DFT results

1. ScW3N6 (P63/mcm), (10-12) surface: r²SCAN surface energy 1.2 J/m²
2. KInH4 (Pnma), (211) surface: r²SCAN (remark: perhaps lowered by a distortion) surface energy 0.1 J/m²
3. Zr6CuAu2 intermetallic (Fmmm), (100) slab: r²SCAN surface energy 1.8 J/m²
4. AlNbTe2 (aluminum niobium telluride) (P-3m1), (01-11) slab: PBEsol (remark: perhaps lowered by a distortion) surface energy 0.3 J/m²
5. Ga2Ge2O7 (C2/m), (111) slab: r²SCAN surface energy 0.9 J/m²
6. half-Heusler YPdSb (F-43m), (110) surface: r²SCAN+rVV10 surface energy 1.4 J/m²
7. Pd12Ag6Tl intermetallic (R-3), (21-31) slab: r²SCAN surface energy 1.4 J/m²
8. Ni4Ga3Si (nickel gallium silicide) (R3), (01-12) slab, spin-unpolarized: r²SCAN surface energy 1.6 J/m²
9. Ti2TaO2N (C2/m), (010) slab: r²SCAN surface energy 1.2 J/m²
10. Tl3AsSe3 (R3m), (10-11) slab: r²SCAN+rVV10 surface energy 0.2 J/m²
11. Al15WO24 (aluminum tungsten oxide) (R32), (01-12) slab: r²SCAN surface energy 1.9 J/m²
12. Y4Si9 (yttrium silicide) (P1), (001) slab: r²SCAN+rVV10 surface energy 0.8 J/m²